crystal; case; theory; remark; relaxation volume at charge +2, Fermi level at the top of the valence band [Å3]; relaxation volume for q = +2, E_F at the CBM [Å3]; gradient of formation energy against tensile biaxial strain, (001) plane, charge +2, p-type limit (E_F at VBM) [meV/%]; dE_f/dε (uniaxial stress ∥ [100], tensile ε > 0, q = +2, E_F = E_VBM) [meV/%]
β-Ga2O3; interstitial H complexed with a N-for-O substitution, ground-state configuration in each charge state; DD-r2SCAN; "the pair may not be bound; not checked against measurements"; 5.9; 20.2; -240; -126